First-principles data

RPBE//rev-vdW-DF2 run on dissociation of adsorbed N2H4 into adsorbed NH2NH and H on Rh(111) (remark: not checked against measurements) finished: energy of reaction with all species adsorbed separately = -0.28 eV
RPBE//rev-vdW-DF2 run on COH* dissociation into OH* and C* on the Al-terminated γ-TiAl(110) surface (remark: not checked against measurements) finished: energy of reaction with all species adsorbed separately = -1.43 eV
optB88-vdW//rev-vdW-DF2 run on conversion of adsorbed CCHCHCHCHCC and adsorbed oxygen into adsorbed CCHCHCCHCC and adsorbed OH on Ru(10-15) (remark: not checked against measurements) finished: energy of reaction with all species adsorbed separately = 0.09 eV
RPBE//rev-vdW-DF2 run on reaction TiCpCl2* + Al(CH3)2Cl2* → Ti(CH3)CpCl2* + Al(CH3)Cl2* on Al-terminated Al3Ti(110) (remark: this method puts whole depositions too far uphill) finished: energy of reaction with all species adsorbed separately = 0.88 eV